Calculated properties

r2SCAN+rVV10 run on BaMg₂P₂ (space group P-3m1), 600 K finished: median free path (heat carriers) = 24 nm, median speed (heat carriers) = 3.0 km/s, median lifetime (heat carriers) = 8.3 ps
r2SCAN meta-GGA run on Sr₂TcO₄ (space group I4/mmm), 300 K finished: median free path (heat carriers) = 22 nm, median speed (heat carriers) = 3.3 km/s, median lifetime (heat carriers) = 6.6 ps
r2SCAN meta-GGA run on BaRuIrO₆ (space group P312), 300 K finished: median free path (heat carriers) = 17 nm, median speed (heat carriers) = 2.3 km/s, median lifetime (heat carriers) = 8.5 ps
r2SCAN meta-GGA run on YScO2Se (space group P21/m), at 600 K finished: median free path (heat carriers) = 12 nm, median speed (heat carriers) = 2.9 km/s, median lifetime (heat carriers) = 3.9 ps
r2SCAN+rVV10 run on copper(II) nitrate (space group P-1), 300 K finished: median free path (heat carriers) = 14 nm, median speed (heat carriers) = 2.8 km/s, median lifetime (heat carriers) = 4.5 ps
r2SCAN+U run on Mn3Ga2O8 (space group C2/m), at 300 K finished: median free path (heat carriers) = 71 nm, median speed (heat carriers) = 3.7 km/s, median lifetime (heat carriers) = 16 ps
r2SCAN meta-GGA run on Y₃WO₆(BO₃) (space group P6₃), 600 K finished: median free path (heat carriers) = 7.5 nm, median speed (heat carriers) = 3.0 km/s, median lifetime (heat carriers) = 2.1 ps
r2SCAN meta-GGA run on CaAl₂SiO₆ (space group Cc), 300 K finished: median free path (heat carriers) = 40 nm, median speed (heat carriers) = 4.7 km/s, median lifetime (heat carriers) = 7.7 ps
r2SCAN meta-GGA run on BaGe4O9 (space group P321), at 600 K finished: median free path (heat carriers) = 10 nm, median speed (heat carriers) = 2.3 km/s, median lifetime (heat carriers) = 4.0 ps
r2SCAN meta-GGA run on SrGe2B2O8 (space group Pnma), at 600 K finished: median free path (heat carriers) = 14 nm, median speed (heat carriers) = 3.1 km/s, median lifetime (heat carriers) = 4.4 ps
r2SCAN+rVV10 run on BaAsS₃ (space group P2₁/c), 600 K finished: median free path (heat carriers) = 18 nm, median speed (heat carriers) = 1.9 km/s, median lifetime (heat carriers) = 8.3 ps
r2SCAN meta-GGA run on Y₂Pd₂O₇ (space group Fd-3m), 600 K finished: median free path (heat carriers) = 55 nm, median speed (heat carriers) = 3.8 km/s, median lifetime (heat carriers) = 15 ps